DFT results

compound & system & functional & remark & binding energy Eb of the carbon 1s level with respect to the vacuum level of the surface without adsorbates (calibrated to one measured line) [eV] \\
\hline
a-SiO₂ with OH coverage of 4.1 nm⁻² & C atom (in C12H14Hf; bonded to 3 H and C; one of 2 alike) of the adsorbed product of the step O-H* + O-Hf(MeCp)2(OMe)* → (O)2Hf(MeCp)2* + MeOH (earlier: Hf(MeCp)2Me(OMe) binds at O-H and loses Me as CH4), surface coverage 0.69 nm⁻² & r²SCAN ΔSCF on r²SCAN+rVV10 geometries & its lab check passed, but had no case like this; one small patch, and a learned potential made the glass; the surface is metastable, as it has a lower form; the product may have lower forms & 290.67 \\